Computed values

compound & space group & system & theory & remark & result \\
\hline
CLa$_2$RhZn & P4/mmm & - & vdW-DF2 & - & average DOS within approximately ±0.2 eV of the Fermi level 0.742 states/eV per atom \\
CoCuMo & P4/nmm & lattice parameters set to TiMoCu values & TM & - & average DOS within approximately ±0.2 eV of the Fermi level 0.828 states/eV per atom \\
ordered Ta$_{0.25}$Nb$_{0.75}$Mo & Pmmm & uniaxial ε_[010] = +1.6%, ε$_⊥$ = 0 & DFT (PBEsol) & - & average DOS within approximately ±0.2 eV of the Fermi level 0.612 states/eV per atom; E(ε) − E(0) 4.770 meV per atom; axial stress under uniaxial loading (tensile positive) 5.396 GPa \\
CoFePt2 & I-4m2 & - & r2SCAN meta-GGA & not the ground state & average DOS within approximately ±0.2 eV of the Fermi level 0.576 states/eV per atom; average v$_F$ 3.718 10⁵ m/s; spin polarisation near the Fermi level -11.26 %; maximum spin magnetic moment on a single atom 3.314 μB \\
BiCuIn & P6$_3$mc & - & vdW-DF3-opt2 & - & average DOS within approximately ±0.2 eV of the Fermi level 0.478 states/eV per atom \\
Ge$_2$TaTi$_2$V & P$\bar{4}$m2 & - & TPSS & - & average DOS within approximately ±0.2 eV of the Fermi level 0.568 states/eV per atom \\
NbRh$_4$Sc & F$\bar{4}$3m & - & PBEsol+SOC & - & average DOS within approximately ±0.2 eV of the Fermi level 1.249 states/eV per atom \\
Al$_3$MoY$_4$ & I4/mmm & lattice parameters set to Sc$_4$MoAl$_3$ values & DFT (PBEsol) & - & average DOS within approximately ±0.2 eV of the Fermi level 0.678 states/eV per atom \\
SZr & P4/nmm & -1.6% (110) biaxial strain & rev-vdW-DF2 & - & average DOS within approximately ±0.2 eV of the Fermi level 0.649 states/eV per atom; E(ε) − E(0) 10.08 meV per atom; ⟨σ$_∥$⟩ (tension positive) -5.936 GPa \\
C$_2$SiW & Pmn2$_1$ & - & LAK & - & average DOS within approximately ±0.2 eV of the Fermi level 0.446 states/eV per atom \\
ScZrTi2P2 & I4mm & - & TM & - & average DOS within approximately ±0.2 eV of the Fermi level 0.720 states/eV per atom \\
Hf$_2$NSi & P6$_3$/mmc & - & DFT (PBEsol) & - & average DOS within approximately ±0.2 eV of the Fermi level 0.333 states/eV per atom \\